Computed values

Al1 La5 Ni2 (I4/mcm, no. 140) by r2SCAN => magnetisation μ0M 0.018 T